With r2SCAN, we obtain for Pd5Mg (P-62m) a bulk modulus of 155 GPa.
With PBEsol, we obtain for Sn3CdS4 (Pm-3m) a bulk modulus of 65 GPa.
Calculations on Sc5FeTe4 (I4/m) (P = 0.5 GPa) with r2SCAN yield a lattice constant a of 9.245 Å, a lattice constant c of 5.753 Å, a density of 5.343 g/cm³, a mean distance to the nearest neighbour of 2.641 Å and a mean distance from the Fe site to its 6 nearest neighbours of 2.525 Å.
With HSE06, we obtain for AgNi2VS4 (P-42m) (remark: doubtful) a calculated band gap of 1.23 eV.
With r2SCAN, we obtain for HfAu4Zn (C2/m) a density of states within about 0.2 eV of the Fermi level of 0.296 states/eV per atom, a shear modulus (Hill average) of 41.11 GPa, a Young's modulus (Hill average) of 112.9 GPa, a Poisson's ratio (Hill average) of 0.372, a longitudinal speed of sound in a polycrystal of 3.518 km/s and a transverse speed of sound in a polycrystal of 1.586 km/s.
Calculations on YSc3In2N6 (Amm2) (-3.6% (001) biaxial strain) with AM05 yield a hole mass (harmonic mean over directions) of 0.517 m_e.
With PBEsol, we obtain for ScGaWO6 (P-31c) a volume of 11.1 Å³ per atom.
Calculations on Hg4SSe2Te (P-4m2) with HSE06 (remark: doubtful: the k-mesh, or the interpolation on it, may be too coarse) yield a calculated smallest direct gap of 0.155 eV.
With PET-OMat-S (machine-learned potential), we obtain for PbCdSeTe (P-4m2) (remark: without LO-TO splitting) a highest zone-center phonon frequency of 150 cm⁻¹.
Calculations on C22H24O4 (P-1) with rVV10 (remark: doubtful: the cell isn't fully relaxed) yield a lowest optical phonon at the zone centre (negative if imaginary) of 22.00 cm⁻¹.
With r2SCAN, we obtain for Ti2FeIr2PdTl2 (P-4m2) (lattice fixed to that of Ti2FeIr2PdAl2) a density of states within about 0.2 eV of the Fermi level of 0.446 states/eV per atom, a spin polarisation near the Fermi level of 25.68 %, an elastic constant C11 of 439.4 GPa, an elastic constant C12 of 205.7 GPa, an elastic constant C13 of 346.4 GPa and an elastic constant C33 of 337.2 GPa.
Calculations on Li3Ge (Fm-3m) with WC yield a density of states within about 0.2 eV of the Fermi level of 0.336 states/eV per atom and a mean Fermi velocity of 7.512 10⁵ m/s.